{"compound": "TiMn2Te6", "space_group": "P-3m1, #164", "method": "rev-vdW-DF2", "magnetization M [μ_B/atom]": 0.59}
{"compound": "MnTiH6", "space_group": "R-3m", "method": "PBEsol", "magnetization M [μ_B/atom]": 0.13}
{"compound": "SrCo2O3", "space_group": "Cmmm, #65", "method": "BEEF-vdW", "remark": "doubtful", "magnetization M [μ_B/atom]": 0.47}
{"compound": "AlVO3", "space_group": "C2/m", "system": "spins up-up-down", "method": "PBEsol", "magnetization M [μ_B/atom]": 0.13}